DFT results

With DFT (r2SCAN), we obtain for trigonal SnPbAg2O4 (P-3m1) (4 GPa) a calculated energy gap of 0.00 eV.
Calculations on tetragonal CuO (P4_2/mmc) ((001) biaxial strain, ε = +1.2%) with WC yield a calculated energy gap of 0.00 eV.
With r2SCAN+rVV10, we obtain for trigonal MoW3Ta2N6 (P3m1) ((11-20) biaxial strain, ε = +2%) a calculated energy gap of 0.00 eV.
With HSE06@PBE, we obtain for Zn2As2O7 (C2/m) a calculated energy gap of 3.68 eV.